Simulation summary

## scandium monotelluride (P4/nmm, #129), spin-paired calculation
r2SCAN+rVV10 results
E_f: -1.30 eV/atom

## Ti3O4 (C2/m, #12)
r2SCAN+U results
E_f: -2.95 eV/atom

## HoP5 (P21/m)
r2SCAN results
atomic volume: 20.2 Å3/atom

## Nb2Co3Ge (P6_3/mmc, #194)
r2SCAN results
site magnetic moment (max.): 1.88 Bohr magnetons
magnetisation μ_0M: 0.91 T
modulus of the electron spin polarization P(E_F): 17 %
min(E_non-FM) − E_FM: 43.9 meV per magnetic atom

## potassium sulfide (Pnma, #62), P substituting for S (P_S)
r2SCAN+rVV10, against HSE06's band edges results
donor depth below E_c: 2.35 eV
E_A − E_V: 2.13 eV
deepest defect level measured from the nearest band edge: 1.31 eV

## ordered W0.5Mo0.5B (I4_1md, #109)
LDA results
G-modulus: 223 GPa
E: 555 GPa

## ScZrTe2 (P-3m1, #164)
r2SCAN results
bulk modulus: 78 GPa

## wurtzite zinc oxide (P6_3mc, #186), Li substituting for Zn (Li_Zn)
the study of a defect (r2SCAN, against HSE06's band edges, with one trapped carrier's self-interaction removed) results
dopant formation energy ΔE_f at E_F = E_VBM + E_g/2: 0.76 eV

## Th2GeC (R-3m), (10-11) surface
r2SCAN+rVV10 results
electron work function: 2.73 eV

## Ag2CdSiSe2S2 (C2)
r2SCAN results
net spin moment: 0.00 μB per atom

## Ca3N22 (Cmmm, #65)
HSE06 results
theoretical electronic band gap: 0.00 eV

## FePd5 (Cmmm, #65)
r2SCAN results
calculated density: 11.16 g/cm^3
decomposition energy (negative if stable): -4 meV per atom
cohesive energy of the solid: 4.33 eV/atom
DOS(E_F): 0.69 per eV per atom